{"compound": "Ni2TiSi2O8", "space_group": "P21", "system": "element: O, u: Ti 4", "method": "r2SCAN+U with 4 eV on Ti", "energy of a vacancy of O in a face [eV]": 2.89}
{"compound": "V4In3NiO16", "space_group": "#2", "system": "element: O, face: (0 1 1)", "method": "r2SCAN+U", "energy of a vacancy of O in a face [eV]": -0.04}
{"compound": "K2NiF4-type CrSr2O4", "system": "element: O", "method": "r2SCAN+U", "energy of a vacancy of O in a face [eV]": 2.58}
{"compound": "KBa5BiZn3Ge5O21", "space_group": "P21", "system": "element: O", "method": "r2SCAN", "energy of a vacancy of O in a face [eV]": -0.92}
{"compound": "brownmillerite-type ScFeSr2O5", "system": "element: O", "method": "r2SCAN+U", "energy of a vacancy of O in a face [eV]": 2.61}
{"compound": "Na2USiO6", "space_group": "P42/m", "system": "element: O", "method": "r2SCAN", "energy of a vacancy of O in a face [eV]": 2.34}